First-principles data

- ScTeCl, 2D slab, uniaxial Δa/a_0 = +1%, with a the shortest lattice vector: GGA-PBEsol electron effective mass m* 0.85 m_e
- Sr2CaTi3O9 (space group P4/mmm), at 4.5 GPa: LDA electron effective mass m* 0.51 m_e
- monoclinic InGa₅N₆ (space group Cm, #8), under uniaxial strain of +1% in the [100] direction: GLLB-SC electron effective mass m* 0.16 m_e
- trigonal InAl₃N₄ (space group P3m1, #156), 8 GPa: GGA-PBEsol electron effective mass m* 0.29 m_e